| Compound | Case | Theory | Remark | Peak cross-section of the O K-edge absorption (1st of 3 peaks) [Mb] | Peak cross-section of the O K-edge absorption (2nd of 3 peaks) [Mb] | Peak cross-section of the O K-edge absorption (3rd of 3 peaks) [Mb] |
|---|---|---|---|---|---|---|
| non-crystalline InGaZnO4 | O atom (neighbours Ga at 1.94 Å (which has 5 O), In at 2.08 Å (6 O), Zn at 2.12 Å (5 O), In at 2.39 Å (6 O); 2.18 Å from the defect) at an O vacancy (charge +2; the missing O was bonded to 1 In and 3 Zn; nearest metals Zn at 2.0 Å, Zn at 2.1 Å, In at 2.3 Å, Zn at 2.6 Å and In at 3.2 Å), 1 eV broadening, energy scale calibrated to ZnO's measured peak | r²SCAN with a full core hole | not checked against measurements; a learned potential made the glass | 1.14 | 0.55 | 0.66 |